Computed values

formula; symmetry; case; theory; remark; highest stable charge [e]; lowest stable charge [e]
InAl3P4; P-43m, No. 215; gold at an interstitial site, ordered phase of the alloy; DD-RSH-CAM; "a lower state may be missing; this method missed its lab check"; 1; -1